Simulation summary

Tl substituting for Au at the Σ9 (221)[1-10] symmetric tilt grain boundary in fcc Au (one Tl atom per 0.51 nm² of boundary, pulled along its normal at 0 K with the lateral lattice held, 76-site bicrystal 5.8 Å across at its narrowest with boundaries 13 Å apart) was studied in r2SCAN meta-GGA (remark: not checked against measurements), where its last normal stress before it first gives way equals 6.0 GPa.

Within DFT (PBEsol), the Σ11 (113)[1-10] symmetric tilt grain boundary in fluorite NiSi2 (pulled along its normal at 0 K with the lateral lattice held, 42-site bicrystal 3.8 Å across at its narrowest with boundaries 12 Å apart, 450 eV cutoff) (remark: not checked against measurements) is found to have a last normal stress before it first gives way of 19.2 GPa.